formula  space group  system  theory  remark  result
LaYAgZn(1 1 0) surface  F-43m  12.9 Å film  r2SCAN+SOC  -  electronic density of states near the Fermi level (within about 0.2 eV) 0.895 states/eV per atom
RbAu2AsS4  I222  -  PBEsol  -  calculated widest band gap in the vicinity of the Fermi level 0.933 eV; calculated energy separation between the highest filled and lowest empty states 0.933 eV
Sc2InS4  I4_1/amd  Se substitutional on S, 1 in 16  PBEsol  -  substitution energy E_sub 0.4 eV
Ni5AlSe2  I4/mmm  free-standing 2D crystal, 3 layers  r2SCAN+D3(BJ)  -  work function Φ 4.9 eV
Ge  P43212  Rh substituting for Ge (site 2 of 2), 1 in 24  HSE06  -  calculated energy separation between the highest filled and lowest empty states 0.000 eV
Sb2Se2Te  R-3m  P substitutional on Se, 1 in 14  r2SCAN  -  calculated widest band gap in the vicinity of the Fermi level 0.480 eV; calculated energy separation between the highest filled and lowest empty states 0.000 eV
CaNi2Ga2  -  (100) slab, about 8 Å thick, with Eu for the outermost Ca  HSE06  -  magnetization M 0.8 Bohr magnetons per atom
PtNiCu2Al6(0 1 0) surface  Cm  8.3 Å film  MS0  -  work function Φ 4.8 eV
AlB3P2As2  P3m1  (11-20) surface, 5.1 Å film  v2-sregTM  -  IP 5.4 eV
Ti3W3Al2(10-10) surface  R32  6.1 Å film  r2SCAN+SOC  -  electronic density of states near the Fermi level (within about 0.2 eV) 0.828 states/eV per atom
CaY3Si8  P-4m2  neutral Si vacancy (site 1 of 4), 24-atom cell, from the pure elements  SevenNet-l3i5 (machine-learned potential)  doubtful: it relaxed to a cell whose proportions differ from the given one's by over 8%  E_form -0.3 eV
Cu2SiTe3  Cm  neutral Cu-on-Si antisite, 30-atom cell, from the pure elements  AM05  doubtful: it includes the strain energy of another functional's geometry  E_form 0.4 eV
ordered Mg0.125Hg0.125Zn0.75S0.5Se0.5  Fmm2  -  r2SCAN  -  average electron effective mass 0.16 m₀
LiSc2RuO6  P21/c  Ca substituting for Sc, 1 in 8  PET-OMat-S (machine-learned potential)  not the ground state  substitution energy E_sub 2.3 eV
ScPtNiSn  F-43m  (110) surface, 9.0 Å film  PET-OMat-S (machine-learned potential)  -  surface energy σ 1.0 J/m2
Nb2Cr3C2  C2/m  -  PBEsol  -  vt (polycrystal) 4.175 km/s; Debye temperature (elastic) 628.1 K